Simulation summary

When AuPd5Ge3 (P63/mcm, hexagonal) (at 2.5 GPa) is calculated with vdW-DF2, the density of states within about 0.4 eV of the Fermi energy is 0.551 states/eV per atom.
When Sn2Si5C4Ge3 (R3m, rhombohedral) (at 1 GPa) is calculated with PBEsol, the density of states within about 0.4 eV of the Fermi energy is 0.214 states/eV per atom.
When Co6IrCu2Ru6 (Cm, monoclinic) is calculated with HISS (remark: not the ground state), the density of states within about 0.4 eV of the Fermi energy is 0.415 states/eV per atom, the spin polarization P close to the Fermi level is -26.95 % and the largest local magnetic moment (spin contribution) is 2.410 μ_B.
We ran r2SCAN on CoPdO3 (R-3) and found that its density of states within about 0.4 eV of the Fermi energy is 0.657 states/eV per atom.
When Ti2W3Si2C7 (R3m, rhombohedral) (+2% uniaxial strain along [0001], other dimensions held) is calculated with PBEsol, the density of states within about 0.4 eV of the Fermi energy is 0.413 states/eV per atom, the total energy per atom referenced to zero strain is 5.456 meV/atom and the axial stress under uniaxial loading (tensile positive) is 7.061 GPa.
When Co8Fe4AlSi3 (Pm-3m) (+1.5% biaxial strain in the (001) plane) is calculated with PBEsol, the density of states within about 0.4 eV of the Fermi energy is 1.002 states/eV per atom, the spin polarization P close to the Fermi level is -63.16 %, the largest local magnetic moment (spin contribution) is 2.733 μ_B, the total energy per atom referenced to zero strain is 3.861 meV/atom and the mean in-plane normal stress in the tension-positive convention is 4.051 GPa.
When Al9PdAg5 (R3, rhombohedral) (+2.4% biaxial strain in the (10-10) plane) is calculated with r²SCAN+D3(BJ)-ATM, the density of states within about 0.4 eV of the Fermi energy is 0.267 states/eV per atom.
When Mo2Se3Te (P-1, triclinic) (P-1 order with 41% unlike pairs) is calculated with HSE06+D3(BJ), the density of states within about 0.4 eV of the Fermi energy is 0.155 states/eV per atom.
We ran r2SCAN on Ti2WV3C6 (P-3m1, trigonal) and found that its density of states within about 0.4 eV of the Fermi energy is 0.431 states/eV per atom.
We ran PBEsol on Cr2FeSrO8 (P-3m1, trigonal) (-2% uniaxial strain along [11-20]) and found that its density of states within about 0.4 eV of the Fermi energy is 0.256 states/eV per atom, its spin polarization P close to the Fermi level is -97.77 %, its largest local magnetic moment (spin contribution) is 3.410 μ_B, its total energy per atom referenced to zero strain is 1.403 meV/atom and its axial stress under uniaxial loading (tensile positive) is -1.648 GPa.
When MgZrIrRh (P-42m) is calculated with PBEsol, the density of states within about 0.4 eV of the Fermi energy is 0.322 states/eV per atom.
We ran PBEsol on Mo9Ta2 (C2/m, monoclinic) and found that its density of states within about 0.4 eV of the Fermi energy is 0.524 states/eV per atom.